[r²SCAN] B4 Cr1 (space group Immm) (remark: has imaginary modes; without LO-TO splitting): highest phonon wavenumber at q = 0 (without LO–TO splitting) = 957 1/cm
[r²SCAN] Ba3 Ca1 Si2 (space group Ibam) (remark: without LO-TO splitting): highest phonon wavenumber at q = 0 (without LO–TO splitting) = 229 1/cm
[r2SCAN+rVV10] Pr2BC (space group C2/m) (remark: without LO-TO splitting): highest phonon wavenumber at q = 0 (without LO–TO splitting) = 1161 1/cm
[r2SCAN+rVV10] Ge3 Se1 Te2 (space group P-3m1) (remark: has imaginary modes; without LO-TO splitting): highest phonon wavenumber at q = 0 (without LO–TO splitting) = 175 1/cm
[r2SCAN+rVV10] hexagonal antiperovskite Ba3SbN (space group P63/mmc) (remark: without LO-TO splitting): highest phonon wavenumber at q = 0 (without LO–TO splitting) = 453 1/cm
[r²SCAN] Lu6 O12 Ru1 (space group R-3) (remark: without LO-TO splitting): highest phonon wavenumber at q = 0 (without LO–TO splitting) = 644 1/cm
[r²SCAN] H1 Na1 O4 Si1 Zn1 (space group P212121) (remark: without LO-TO splitting): highest phonon wavenumber at q = 0 (without LO–TO splitting) = 2894 1/cm
[r²SCAN] O12 Te1 Y6 (space group R-3) (remark: without LO-TO splitting): highest phonon wavenumber at q = 0 (without LO–TO splitting) = 702 1/cm
[r²SCAN] Ba3 Hf1 Ir2 O9 (space group P63/mmc) (remark: without LO-TO splitting): highest phonon wavenumber at q = 0 (without LO–TO splitting) = 800 1/cm
[r2SCAN+rVV10] AuSO4 (space group Pbca) (remark: without LO-TO splitting): highest phonon wavenumber at q = 0 (without LO–TO splitting) = 1330 1/cm
[r²SCAN] B2 Ba2 Ca1 O6 (space group C2/m) (remark: without LO-TO splitting): highest phonon wavenumber at q = 0 (without LO–TO splitting) = 1228 1/cm
[r²SCAN] BaCuSi4O10 (space group P4/ncc) (remark: without LO-TO splitting): highest phonon wavenumber at q = 0 (without LO–TO splitting) = 1291 1/cm